Computed values

compound, symmetry, system, theory, result
Cd5S3Te2 (100) surface, Imm2, 6.5 Å film, HSE, mean distance to the nearest neighbour 2.554 Å; distance between the film's outermost nuclei 5.067 Å; shortest distance between two atoms 2.470 Å
HgCu2SiS4 (100) surface, I-42m, 8.1 Å film, GGA-PBEsol, mean distance to the nearest neighbour 2.216 Å; distance between the film's outermost nuclei 7.835 Å; shortest distance between two atoms 2.088 Å
InAgMgSe3 (010) surface, Cm, 6.4 Å film, HSE, mean distance to the nearest neighbour 2.534 Å; distance between the film's outermost nuclei 4.844 Å; shortest distance between two atoms 2.488 Å
NbTiCAs (11-20) surface, P-6m2, 8.1 Å film, GGA-PBEsol, mean distance to the nearest neighbour 2.212 Å; distance between the film's outermost nuclei 7.077 Å; shortest distance between two atoms 2.071 Å
YBiO4, P2/c, "(001) surface, 10.9 Å film", r²SCAN, mean distance to the nearest neighbour 2.070 Å; distance between the film's outermost nuclei 10.30 Å; shortest distance between two atoms 2.001 Å
Al8In (100) surface, I4/mmm, 17.6 Å film, GGA-PBEsol, mean distance to the nearest neighbour 2.757 Å; distance between the film's outermost nuclei 16.02 Å; shortest distance between two atoms 2.588 Å
Zr2ScMg (110) surface, Pmm2, 7.7 Å film, r²SCAN, mean distance to the nearest neighbour 3.062 Å; distance between the film's outermost nuclei 5.255 Å; shortest distance between two atoms 2.985 Å
InGa2AlO6, C2/c, "(100) surface, 9.3 Å film", HSE, mean distance to the nearest neighbour 1.847 Å; distance between the film's outermost nuclei 7.200 Å; shortest distance between two atoms 1.792 Å
Ru2EuAs2, -, "(101) film, about 8 Å thick, with Sb for the outermost As", GGA-PBEsol, mean distance to the nearest neighbour 2.568 Å; height between the outermost atoms 7.282 Å; distance from a replaced site to the nearest atom of the rest of the film 2.542 Å
AlIn4N3P2 (11-20) surface, R3m, 3.7 Å film, r²SCAN, mean distance to the nearest neighbour 2.113 Å; distance between the film's outermost nuclei 3.121 Å; shortest distance between two atoms 1.788 Å
CoHfGe (001) surface, Pnma, 10.7 Å film, r²SCAN, mean distance to the nearest neighbour 2.472 Å; distance between the film's outermost nuclei 9.402 Å; shortest distance between two atoms 2.314 Å
Hf3Mn2Ag, P4/mmm, "(110) surface, 4.4 Å film", GGA-PBEsol, mean distance to the nearest neighbour 2.532 Å; distance between the film's outermost nuclei 2.337 Å; shortest distance between two atoms 2.453 Å
Zn2Rh2Sr (100) surface, I4/mmm, 8.5 Å film, r²SCAN, mean distance to the nearest neighbour 2.588 Å; distance between the film's outermost nuclei 6.422 Å; shortest distance between two atoms 2.421 Å
PtLi2Br6, P-31m, "sheet, 3 layers", HSE06+D3, mean distance to the nearest neighbour 2.518 Å; height between the outermost atoms 15.66 Å; mean spacing of the layers 6.389 Å
Rh4MnTi5 (101) surface, P4/mmm, 11.6 Å film, GGA-PBEsol, mean distance to the nearest neighbour 2.528 Å; distance between the film's outermost nuclei 11.04 Å; shortest distance between two atoms 2.297 Å
ThPt2, I4/mmm, "(001) surface, 21.5 Å film", r²SCAN, mean distance to the nearest neighbour 2.897 Å; distance between the film's outermost nuclei 18.87 Å; shortest distance between two atoms 2.853 Å
SnIrTe4 (010) surface, C2/m, 4.1 Å film, GGA-PBEsol, mean distance to the nearest neighbour 2.590 Å; distance between the film's outermost nuclei 2.519 Å; shortest distance between two atoms 2.517 Å
MgAg3Ga3, -, "(10-11) film, about 13 Å thick (on the ordered crystal's own axes), with Zn for the outermost Ag", GGA-PBEsol, mean distance to the nearest neighbour 2.619 Å; height between the outermost atoms 9.911 Å; distance from a replaced site to the nearest atom of the rest of the film 2.529 Å
Bi2La3Te (100) surface, Immm, 9.2 Å film, r²SCAN, mean distance to the nearest neighbour 3.214 Å; distance between the film's outermost nuclei 7.307 Å; shortest distance between two atoms 3.137 Å
Os2SrO6 (11-20) surface, P-31m, 10.6 Å film, r²SCAN, mean distance to the nearest neighbour 1.938 Å; distance between the film's outermost nuclei 10.44 Å; shortest distance between two atoms 1.684 Å
VTi3CN3 (11-20) surface, R3m, 5.9 Å film, r²SCAN, mean distance to the nearest neighbour 1.969 Å; distance between the film's outermost nuclei 4.508 Å; shortest distance between two atoms 1.880 Å
Al5NiCoRu3 (110) surface, P4mm, 6.3 Å film, GGA-PBEsol, mean distance to the nearest neighbour 2.491 Å; distance between the film's outermost nuclei 4.235 Å; shortest distance between two atoms 2.396 Å
Sn2S3Se, P-1, "sheet, 1 layer", HSE06+D3, mean distance to the nearest neighbour 2.582 Å; height between the outermost atoms 3.217 Å; lattice constant a 7.375 Å; lattice constant b 12.77 Å
SnSi3C2Ge2 (11-20) surface, P3m1, 9.0 Å film, r²SCAN, mean distance to the nearest neighbour 2.081 Å; distance between the film's outermost nuclei 8.444 Å; shortest distance between two atoms 1.764 Å
YSeO3F (001) surface, P21/c, 7.0 Å film, HSE, mean distance to the nearest neighbour 1.861 Å; distance between the film's outermost nuclei 7.262 Å; shortest distance between two atoms 1.663 Å
SrGe2As2, R-3m, "sheet, 2 layers", r2SCAN+rVV10, mean distance to the nearest neighbour 2.703 Å; height between the outermost atoms 15.29 Å; mean spacing of the layers 8.611 Å
Ni6Pt5Co (001) surface, Immm, 16.8 Å film, r²SCAN, mean distance to the nearest neighbour 2.538 Å; distance between the film's outermost nuclei 15.07 Å; shortest distance between two atoms 2.435 Å
Ga3PtNb2 (10-10) surface, P63/mmc, 13.4 Å film, r²SCAN, mean distance to the nearest neighbour 2.597 Å; distance between the film's outermost nuclei 12.44 Å; shortest distance between two atoms 2.363 Å
Mo3VNb (001) surface, Cmcm, 8.8 Å film, r²SCAN, mean distance to the nearest neighbour 2.615 Å; distance between the film's outermost nuclei 6.792 Å; shortest distance between two atoms 2.530 Å
Cu4Pt, -, "(001) film, about 7 Å thick, with Ag for the outermost Cu", GGA-PBEsol, mean distance to the nearest neighbour 2.545 Å; height between the outermost atoms 6.133 Å; distance from a replaced site to the nearest atom of the rest of the film 2.569 Å
D019 SnTi3 (10-10) surface, -, 15.2 Å film, r²SCAN, mean distance to the nearest neighbour 2.868 Å; distance between the film's outermost nuclei 13.73 Å; shortest distance between two atoms 2.798 Å
Au5Ba (10-10) surface, P6/mmm, 4.0 Å film, r²SCAN, mean distance to the nearest neighbour 2.856 Å; distance between the film's outermost nuclei 2.644 Å; shortest distance between two atoms 2.644 Å